Computed values

Cl substitution for Si at the Σ11 (113)[1-10] symmetric tilt GB in fluorite CoSi2, substituting for Si 1.1 Å from the boundary plane, one solute atom per 0.94 nm²
functional: r2SCAN
remark: not checked against measurements; may not be fully relaxed
segregation energy relative to a substitutional site in bulk CoSi2 (negative = favorable segregation): -1.08 eV